Formula, Space group, System, Functional, Remark, Result
HgBaGe, P6_3/mmc, on the lattice of BaHgSn, HSE, doubtful, density of states within about 0.2 eV of the Fermi level 0.041 states/eV per atom
AuLi2Sb, F-43m, +1.5% uniaxial strain along [110], GGA-PBEsol, -, "density of states within about 0.2 eV of the Fermi level 0.086 states/eV per atom; energy relative to the unstrained cell 0.539 meV/atom; uniaxial stress, positive in tension 0.780 GPa"
SnCr3, Pm-3n, -, v2-sregTM, -, density of states within about 0.2 eV of the Fermi level 0.970 states/eV per atom
Ge3TeSSe4, P3m1, on the lattice of Pt3TeSSe4, MN15-L, -, density of states within about 0.2 eV of the Fermi level 0.279 states/eV per atom
ordered Ta0.5Nb0.5W2, C2/m, -, N12, -, density of states within about 0.2 eV of the Fermi level 0.392 states/eV per atom
ordered Mg0.5Cd0.5Ni2Ga, Cmmm, on the lattice of MgCdPt4Ga2, HSE, -, density of states within about 0.2 eV of the Fermi level 0.373 states/eV per atom
Ag7Cd, Fmmm, -, r2SCAN+SOC, -, density of states within about 0.2 eV of the Fermi level 0.260 states/eV per atom
NiPt2Fe, P4/mmm, -1.5% biaxial strain in the (001) plane, HSE, -, density of states within about 0.2 eV of the Fermi level 0.280 states/eV per atom; spin polarisation near the Fermi level -35.03 %; largest spin moment on one atom 3.726 μB
Fe2RuOsP4, Pm, -, r2SCAN+SOC, "doubtful: the run may have ended in a false, metastable or unconverged electronic or spin state", density of states within about 0.2 eV of the Fermi level 0.361 states/eV per atom; largest spin moment on one atom 0.517 μB
GaGe, F-43m, on the lattice of SnGe, r²SCAN, -, density of states within about 0.2 eV of the Fermi level 0.711 states/eV per atom; mean Fermi velocity 6.417 10⁵ m/s; shear modulus (Hill average) 7.75 GPa; Young's modulus (Hill average) 20.15 GPa; elastic constant C11 22.35 GPa; elastic constant C12 14.03 GPa
Mo2VC2, R-3m, -, r2SCAN+rVV10, -, density of states within about 0.2 eV of the Fermi level 0.521 states/eV per atom
Co3BSn, Pm-3m, +0.75% shear strain between [001] and [110], GGA-PBEsol, -, density of states within about 0.2 eV of the Fermi level 0.670 states/eV per atom; energy relative to the unstrained cell 0.136 meV/atom; shear stress 0.529 GPa
Co5CuAl4, P4/mmm, -, LDA, -, density of states within about 0.2 eV of the Fermi level 0.721 states/eV per atom; spin polarisation near the Fermi level -39.05 %; largest spin moment on one atom 0.416 μB
GaBNAs, Pmm2, -, TASK, -, density of states within about 0.2 eV of the Fermi level 0.330 states/eV per atom; mean Fermi velocity 5.761 10⁵ m/s
Pd2LaBaP2, P-3m1, -2.4% biaxial strain in the (0001) plane, GGA-PBEsol, -, "density of states within about 0.2 eV of the Fermi level 0.279 states/eV per atom; energy relative to the unstrained cell 18.19 meV/atom; mean in-plane stress, positive in tension -5.694 GPa"
BaSrMg2Si2, P4mm, -1.2% uniaxial strain along [100], BEEF-vdW, -, "density of states within about 0.2 eV of the Fermi level 0.083 states/eV per atom; energy relative to the unstrained cell 0.935 meV/atom; uniaxial stress, positive in tension -0.912 GPa"
NbZr2Sb, P4/mmm, -, SOGGA, -, density of states within about 0.2 eV of the Fermi level 0.591 states/eV per atom; mean Fermi velocity 4.134 10⁵ m/s
Ru4Ti3Sb, R-3m, on the lattice of Sc3Ru4Sb, r²SCAN, -, density of states within about 0.2 eV of the Fermi level 1.094 states/eV per atom
tetragonal rutile VO2, -, -1.5% uniaxial strain along [110], LDA, -, density of states within about 0.2 eV of the Fermi level 0.562 states/eV per atom; spin polarisation near the Fermi level 77.16 %; largest spin moment on one atom 0.969 μB
phi-In2Ag, I4/mcm, +0.5% uniaxial strain along [110], HSEsol, -, density of states within about 0.2 eV of the Fermi level 0.304 states/eV per atom
Ni2CoFeMn2, P3m1, -, LDA+SOC, -, "density of states within about 0.2 eV of the Fermi level 1.556 states/eV per atom; largest spin moment on one atom 3.063 μB; largest orbital moment on one atom, in size 0.100 μB"
Au2Ti, I4/mmm, +0.75% biaxial strain in the (110) plane, AM05, doubtful: the smearing may have much effect on the result, density of states within about 0.2 eV of the Fermi level 0.712 states/eV per atom; spin polarisation near the Fermi level 19.09 %; largest spin moment on one atom 0.190 μB
Ni2Cu2LiLa, P-3m1, "+2% biaxial strain in the (10-10) plane, other dimensions held", GGA-PBEsol, -, "density of states within about 0.2 eV of the Fermi level 0.541 states/eV per atom; energy relative to the unstrained cell 6.073 meV/atom; mean in-plane stress, positive in tension 3.168 GPa"
NiMn4C2As, P-6m2, -, r²SCAN, -, density of states within about 0.2 eV of the Fermi level 0.549 states/eV per atom; spin polarisation near the Fermi level -35.22 %; largest spin moment on one atom 2.896 μB
FeRhPdGa, F-43m, -, LDA, -, density of states within about 0.2 eV of the Fermi level 1.084 states/eV per atom; mean Fermi velocity 2.170 10⁵ m/s; spin polarisation near the Fermi level -72.76 %; largest spin moment on one atom 2.925 μB
YNiCu, Pmma, -, SCAN+rVV10, -, density of states within about 0.2 eV of the Fermi level 0.627 states/eV per atom
SnCo2Mg2, P4/mbm, -, TASK, -, density of states within about 0.2 eV of the Fermi level 0.740 states/eV per atom; spin polarisation near the Fermi level -57.43 %; largest spin moment on one atom 1.396 μB
Pt3TeSe3S2, Cm, -1.5% biaxial strain in the (010) plane, HSE, -, density of states within about 0.2 eV of the Fermi level 0.088 states/eV per atom
Co2GdGe2, I4/mmm, on the lattice of NpCo2Ge2, PBEsol+U, -, density of states within about 0.2 eV of the Fermi level 0.642 states/eV per atom; spin polarisation near the Fermi level 12.41 %; largest spin moment on one atom 7.072 μB
VSCl, C2/m, -, LDA, "doubtful: the average over energy may be far from the value at the Fermi level itself, and can even change the other way", density of states within about 0.2 eV of the Fermi level 0.668 states/eV per atom
Fe2CoAl2Ga2, Fmmm, -3% biaxial strain in the (001) plane, r2SCAN-L, -, density of states within about 0.2 eV of the Fermi level 0.404 states/eV per atom
Ti3HfC4, Cmmm, -1% biaxial strain in the (001) plane, rSCAN, -, density of states within about 0.2 eV of the Fermi level 0.131 states/eV per atom